DFT results

DFT (LDA) run on titanium hafnium niobium carbide TiHf4NbC6 (P3m1) finished: density of states within about 0.4 eV of the Fermi level = 0.214 states/eV per atom
DFT-PBEsol run on Y4SiAs2Se (I-4m2) finished: density of states within about 0.4 eV of the Fermi level = 0.212 states/eV per atom
DFT-PBEsol run on NbWCrMn intermetallic (F-43m), neutral tungsten monovacancy (VW), 32-atom cell finished: density of states within about 0.4 eV of the Fermi level = 0.779 states/eV per atom, net spin moment of the cell = 0.022 μB, largest spin moment on one atom = 0.002 μB, spin polarisation near the Fermi level = -0.67 %
DFT (LDA) run on Sc3SnN2 (P63/mmc) finished: density of states within about 0.4 eV of the Fermi level = 0.258 states/eV per atom
DFT-r2SCAN run on europium tantalum oxide EuTa2O6 (P4/mmm), neutral tantalum antisite on the europium site (TaEu), 36-atom cell finished: density of states within about 0.4 eV of the Fermi level = 0.601 states/eV per atom, spin polarisation near the Fermi level = 73.41 %, net spin moment of the cell = 18.53 μB, largest spin moment on one atom = 6.716 μB
GAM run on Pt13Ag3 intermetallic (Amm2), neutral platinum antisite on the silver site (PtAg) (next to 2 Ag and 10 Pt), 32-atom cell finished: density of states within about 0.4 eV of the Fermi level = 1.335 states/eV per atom
DFT-PBEsol run on Co7Pd2Ni5 intermetallic (P3m1), aluminum replacing cobalt (AlCo) (site 6 of 7), 4.76% Al finished: density of states within about 0.4 eV of the Fermi level = 1.255 states/eV per atom, spin polarisation near the Fermi level = -60.41 %, net spin moment of the cell = 42.49 μB, largest spin moment on one atom = 1.694 μB
DFT-PBEsol run on Sr3Ni4Cu4 (I-42m), Ca substituting for Sr, 1 in 9 (remark: doubtful: the average over energy may be far from the value at the Fermi level itself, and can even change the other way) finished: density of states within about 0.4 eV of the Fermi level = 0.766 states/eV per atom
DFT-HSE06 run on chromium vanadium tungsten nitride CrV2WN4 (P-6m2), oxygen replacing nitrogen (O_N) (next to 3 V and 3 W), 1 in 16 finished: density of states within about 0.4 eV of the Fermi level = 0.441 states/eV per atom
vdW-DF-cx run on hafnium silicide Hf3Si2 (P4/mbm), gold replacing silicon (AuSi), 1 in 12 finished: density of states within about 0.4 eV of the Fermi level = 0.702 states/eV per atom
r2SCAN+SOC run on Mg4YAu5 (P4/mmm) finished: density of states within about 0.4 eV of the Fermi level = 0.343 states/eV per atom
HSEsol run on V6GeSb (Pm-3), silicon replacing germanium (Si_Ge), 1 in 4 finished: density of states within about 0.4 eV of the Fermi level = 0.693 states/eV per atom
BEEF-vdW run on Sc2RuZn4 intermetallic (P4/nmm) finished: density of states within about 0.4 eV of the Fermi level = 0.312 states/eV per atom
r2SCAN+rVV10 run on Hf3Ta2S2Se8 (Cm), neutral Hf vacancy (site 3 of 3), 30-atom cell finished: density of states within about 0.4 eV of the Fermi level = 0.216 states/eV per atom
DFT-HSE06 run on YIn3Te4 (R-3m), neutral In vacancy (site 2 of 2), 32-atom cell finished: density of states within about 0.4 eV of the Fermi level = 0.139 states/eV per atom
DFT-HSE06 run on calcium yttrium selenide CaYSe2 (P4/mmm), sulfur replacing selenium (SSe) (next to 4 Ca and 2 Y), 12.5% S finished: density of states within about 0.4 eV of the Fermi level = 0.276 states/eV per atom
DFT-r2SCAN run on Sr3Ag2 intermetallic (R-3) finished: density of states within about 0.4 eV of the Fermi level = 0.714 states/eV per atom
MGGAC run on hafnium zirconium nitride Hf3Zr4N7 (C2/m), neutral interstitial hydrogen atom (H_i), 42-atom cell finished: density of states within about 0.4 eV of the Fermi level = 0.302 states/eV per atom
optPBE-vdW run on Ba3Pd4Zn4 intermetallic (I-42m), gold replacing zinc (AuZn), 1 in 12 finished: density of states within about 0.4 eV of the Fermi level = 0.553 states/eV per atom
DFT-r2SCAN run on SnGe6Si (Cm), Sb substituting for Ge (site 4 of 12), 1 in 36 finished: density of states within about 0.4 eV of the Fermi level = 0.129 states/eV per atom
DFT-PBEsol run on BaCaZn2Ga2 (P-3m1), Al substituting for Ga, 1 in 8 finished: density of states within about 0.4 eV of the Fermi level = 0.525 states/eV per atom
DFT-HSE06 run on lanthanum platinum aluminum silicide La2PtAl6Si4 (R-3m) finished: density of states within about 0.4 eV of the Fermi level = 0.231 states/eV per atom
DFT-HSE06 run on Zn2Ga2Al3 intermetallic (P-1) finished: density of states within about 0.4 eV of the Fermi level = 0.321 states/eV per atom
DFT-PBEsol run on lanthanum zinc germanide La2ZnGe (Fm-3m), neutral zinc antisite on the lanthanum site (ZnLa), 32-atom cell (remark: doubtful: the average over energy may be far from the value at the Fermi level itself, and can even change the other way) finished: density of states within about 0.4 eV of the Fermi level = 0.709 states/eV per atom
vdW-DF2 run on BaPtP2 (P2/m), neutral P vacancy, 32-atom cell finished: density of states within about 0.4 eV of the Fermi level = 0.188 states/eV per atom
DFT-r2SCAN run on IrCo4Cu3Al8 intermetallic (Pmm2), lithium replacing copper (LiCu) (next to 8 Al, 5 Cu and 1 Ir), 1 in 6 finished: density of states within about 0.4 eV of the Fermi level = 0.286 states/eV per atom, spin polarisation near the Fermi level = 10.78 %, net spin moment of the cell = 4.843 μB, largest spin moment on one atom = 1.065 μB
HISS run on Pt2In3 intermetallic (P-3m1) finished: density of states within about 0.4 eV of the Fermi level = 0.195 states/eV per atom
rev-vdW-DF2 run on Y12Pb2As7Sb7 (R-3), far pair finished: density of states within about 0.4 eV of the Fermi level = 0.317 states/eV per atom
r2SCAN-L run on niobium telluride Nb5Te4 (I4/m), lead replacing niobium (PbNb) (12-fold site), 1 in 15 finished: density of states within about 0.4 eV of the Fermi level = 0.586 states/eV per atom
WC run on CaFe2Al3 intermetallic (Cmcm) finished: density of states within about 0.4 eV of the Fermi level = 0.690 states/eV per atom, spin polarisation near the Fermi level = -26.67 %, largest spin moment on one atom = 1.598 μB
DFT (LDA) run on PuGa6 intermetallic (P4/nbm) (remark: not the ground state) finished: density of states within about 0.4 eV of the Fermi level = 1.178 states/eV per atom, spin polarisation near the Fermi level = 74.97 %, largest spin moment on one atom = 4.961 μB
r2SCAN+rVV10 run on HfSnS3Te (P3m1), Cl substituting for S (site 1 of 3), 1 in 12 finished: density of states within about 0.4 eV of the Fermi level = 0.385 states/eV per atom